Calculated properties

1. ordered YSe0.8S0.2 in I4/mmm, #139: DFT (r2SCAN) Y 4d partial density of states at the Fermi level per eV per Y atom 0.79, Se 4p partial density of states at the Fermi level per eV per Se atom 0.080, S 3p partial density of states at the Fermi level per eV per S atom 0.054
2. Nb4MnRu3 in P4/mmm: DFT (r2SCAN) Nb 4d partial density of states at the Fermi level per eV per Nb atom 0.79, Mn 3d partial density of states at the Fermi level per eV per Mn atom 0.37, Ru 4d partial density of states at the Fermi level per eV per Ru atom 0.58
3. Sn2Sc2Ba2O in I4/mmm, #139: DFT (r2SCAN) Ba 5d partial density of states at the Fermi level per eV per Ba atom 0.003, Sc 3d partial density of states at the Fermi level per eV per Sc atom 0.014, Sn 5s partial density of states at the Fermi level per eV per Sn atom 0.00, Sn 5p partial density of states at the Fermi level per eV per Sn atom 0.008, O 2p partial density of states at the Fermi level per eV per O atom 0.001
4. Sn2CoSc6 in P-62m, #189: DFT (r2SCAN) Sc 3d partial density of states at the Fermi level per eV per Sc atom 0.88, Co 3d partial density of states at the Fermi level per eV per Co atom 0.43, Sn 5s partial density of states at the Fermi level per eV per Sn atom 0.012, Sn 5p partial density of states at the Fermi level per eV per Sn atom 0.23
5. Co3CrAs4 in Pm, #6: DFT (r2SCAN) Cr 3d partial density of states at the Fermi level per eV per Cr atom 0.42, Co 3d partial density of states at the Fermi level per eV per Co atom 0.56, As 4s partial density of states at the Fermi level per eV per As atom 0.027, As 4p partial density of states at the Fermi level per eV per As atom 0.19
6. BiPbNa in Cmc2_1, #36: r²SCAN+rVV10 Pb 6s partial density of states at the Fermi level per eV per Pb atom 0.048, Pb 6p partial density of states at the Fermi level per eV per Pb atom 0.22, Bi 6s partial density of states at the Fermi level per eV per Bi atom 0.031, Bi 6p partial density of states at the Fermi level per eV per Bi atom 0.21
7. Am2Cs3Cl8 in P-1, #2: r²SCAN+rVV10 Am 6d partial density of states at the Fermi level per eV per Am atom 0.018, Am 5f partial density of states at the Fermi level per eV per Am atom 3.40, Cl 3p partial density of states at the Fermi level per eV per Cl atom 0.058
8. TiV5Mo4 in P4/mmm: DFT (r2SCAN) Ti 3d partial density of states at the Fermi level per eV per Ti atom 1.13, V 3d partial density of states at the Fermi level per eV per V atom 0.86, Mo 4d partial density of states at the Fermi level per eV per Mo atom 0.49
9. ZnRhNi6 in Fmmm, #69: DFT (r2SCAN) Ni 3d partial density of states at the Fermi level per eV per Ni atom 0.87, Rh 4d partial density of states at the Fermi level per eV per Rh atom 0.70, Zn 3d partial density of states at the Fermi level per eV per Zn atom 0.017
10. Zn3Ag9Sr in C2/m, #12: DFT (r2SCAN) Sr 4d partial density of states at the Fermi level per eV per Sr atom 0.61, Ag 4d partial density of states at the Fermi level per eV per Ag atom 0.039, Zn 3d partial density of states at the Fermi level per eV per Zn atom 0.006
11. Ga3Mg5La in Cmcm, #63: DFT (r2SCAN) La 5d partial density of states at the Fermi level per eV per La atom 0.59, La 4f partial density of states at the Fermi level per eV per La atom 0.13, Ga 4s partial density of states at the Fermi level per eV per Ga atom 0.044, Ga 4p partial density of states at the Fermi level per eV per Ga atom 0.60
12. Ca2MgPt2 in C2/c: DFT (r2SCAN) Ca 3d partial density of states at the Fermi level per eV per Ca atom 0.26, Pt 5d partial density of states at the Fermi level per eV per Pt atom 0.13
13. Zn3TaTi4 in P4/mmm, #123: DFT (r2SCAN) Ti 3d partial density of states at the Fermi level per eV per Ti atom 0.79, Ta 5d partial density of states at the Fermi level per eV per Ta atom 0.56, Zn 3d partial density of states at the Fermi level per eV per Zn atom 0.009
14. ZnRu6Hf5 in Immm, #71: DFT (r2SCAN) Hf 5d partial density of states at the Fermi level per eV per Hf atom 0.30, Ru 4d partial density of states at the Fermi level per eV per Ru atom 0.33, Zn 3d partial density of states at the Fermi level per eV per Zn atom 0.024
15. FeNb6As2 in P-62m, #189: DFT (r2SCAN) Nb 4d partial density of states at the Fermi level per eV per Nb atom 0.77, Fe 3d partial density of states at the Fermi level per eV per Fe atom 0.80, As 4s partial density of states at the Fermi level per eV per As atom 0.019, As 4p partial density of states at the Fermi level per eV per As atom 0.13
16. GaAu6Zr in C2/m, #12: DFT (r2SCAN) Zr 4d partial density of states at the Fermi level per eV per Zr atom 0.65, Au 5d partial density of states at the Fermi level per eV per Au atom 0.061, Ga 4s partial density of states at the Fermi level per eV per Ga atom 0.087, Ga 4p partial density of states at the Fermi level per eV per Ga atom 0.27
17. LaMg5Ag2 in Immm: DFT (r2SCAN) La 5d partial density of states at the Fermi level per eV per La atom 1.56, La 4f partial density of states at the Fermi level per eV per La atom 0.12, Ag 4d partial density of states at the Fermi level per eV per Ag atom 0.038
18. IrCoSrP2 in I-4m2, #119: DFT (r2SCAN) Sr 4d partial density of states at the Fermi level per eV per Sr atom 0.40, Co 3d partial density of states at the Fermi level per eV per Co atom 0.58, Ir 5d partial density of states at the Fermi level per eV per Ir atom 0.35, P 3p partial density of states at the Fermi level per eV per P atom 0.28
19. InIrRuTi in F-43m, #216: DFT (r2SCAN) Ti 3d partial density of states at the Fermi level per eV per Ti atom 0.027, Ru 4d partial density of states at the Fermi level per eV per Ru atom 0.12, Ir 5d partial density of states at the Fermi level per eV per Ir atom 0.088, In 5s partial density of states at the Fermi level per eV per In atom 0.00, In 5p partial density of states at the Fermi level per eV per In atom 0.008
20. BaCuSb in P-6m2: r²SCAN+rVV10 Ba 5d partial density of states at the Fermi level per eV per Ba atom 0.12, Cu 3d partial density of states at the Fermi level per eV per Cu atom 0.002, Sb 5s partial density of states at the Fermi level per eV per Sb atom 0.001, Sb 5p partial density of states at the Fermi level per eV per Sb atom 0.027
21. Ta3GaB2 in P63/mmc: DFT (r2SCAN) Ta 5d partial density of states at the Fermi level per eV per Ta atom 0.43, Ga 4s partial density of states at the Fermi level per eV per Ga atom 0.013, Ga 4p partial density of states at the Fermi level per eV per Ga atom 0.087, B 2p partial density of states at the Fermi level per eV per B atom 0.054
22. ScMnRhPt in F-43m: DFT (r2SCAN) Sc 3d partial density of states at the Fermi level per eV per Sc atom 0.28, Mn 3d partial density of states at the Fermi level per eV per Mn atom 0.10, Rh 4d partial density of states at the Fermi level per eV per Rh atom 0.35, Pt 5d partial density of states at the Fermi level per eV per Pt atom 0.18
23. Ir3Ca2As4 in Fmmm, #69: DFT (r2SCAN) Ca 3d partial density of states at the Fermi level per eV per Ca atom 0.28, Ir 5d partial density of states at the Fermi level per eV per Ir atom 0.69, As 4s partial density of states at the Fermi level per eV per As atom 0.029, As 4p partial density of states at the Fermi level per eV per As atom 0.47
24. InPd2Y5 in I4/mcm, #140: DFT (r2SCAN) Y 4d partial density of states at the Fermi level per eV per Y atom 1.15, Pd 4d partial density of states at the Fermi level per eV per Pd atom 0.13, In 5s partial density of states at the Fermi level per eV per In atom 0.022, In 5p partial density of states at the Fermi level per eV per In atom 0.58
25. Zr8C3N4 in C2/m, #12: DFT (r2SCAN) Zr 4d partial density of states at the Fermi level per eV per Zr atom 0.25, C 2p partial density of states at the Fermi level per eV per C atom 0.10, N 2p partial density of states at the Fermi level per eV per N atom 0.055
26. In4MnPbS8 in R3m, #160: DFT (r2SCAN) Pb 6s partial density of states at the Fermi level per eV per Pb atom 0.17, Pb 6p partial density of states at the Fermi level per eV per Pb atom 0.025, Mn 3d partial density of states at the Fermi level per eV per Mn atom 0.14, In 5s partial density of states at the Fermi level per eV per In atom 0.035, In 5p partial density of states at the Fermi level per eV per In atom 0.011, S 3p partial density of states at the Fermi level per eV per S atom 0.11
27. Cu4Pt5Fe in P4/mmm, #123: DFT (r2SCAN) Fe 3d partial density of states at the Fermi level per eV per Fe atom 0.82, Pt 5d partial density of states at the Fermi level per eV per Pt atom 0.52, Cu 3d partial density of states at the Fermi level per eV per Cu atom 0.31
28. ZnIr9Mn2 in P4/mmm, #123: DFT (r2SCAN) Mn 3d partial density of states at the Fermi level per eV per Mn atom 0.72, Ir 5d partial density of states at the Fermi level per eV per Ir atom 1.08, Zn 3d partial density of states at the Fermi level per eV per Zn atom 0.035
29. ZnAuY2 in Pm, #6: DFT (r2SCAN) Y 4d partial density of states at the Fermi level per eV per Y atom 0.91, Au 5d partial density of states at the Fermi level per eV per Au atom 0.060, Zn 3d partial density of states at the Fermi level per eV per Zn atom 0.010
30. Zn6Au4Sr in P-6m2, #187: DFT (r2SCAN) Sr 4d partial density of states at the Fermi level per eV per Sr atom 0.72, Au 5d partial density of states at the Fermi level per eV per Au atom 0.070, Zn 3d partial density of states at the Fermi level per eV per Zn atom 0.007
31. Rh4TiZr2As4 in Pm, #6: DFT (r2SCAN) Zr 4d partial density of states at the Fermi level per eV per Zr atom 0.78, Ti 3d partial density of states at the Fermi level per eV per Ti atom 1.41, Rh 4d partial density of states at the Fermi level per eV per Rh atom 0.81, As 4s partial density of states at the Fermi level per eV per As atom 0.024, As 4p partial density of states at the Fermi level per eV per As atom 0.34
32. In3Ag2IrMg3 in P-62m, #189: DFT (r2SCAN) Ir 5d partial density of states at the Fermi level per eV per Ir atom 0.48, Ag 4d partial density of states at the Fermi level per eV per Ag atom 0.042, In 5s partial density of states at the Fermi level per eV per In atom 0.10, In 5p partial density of states at the Fermi level per eV per In atom 0.39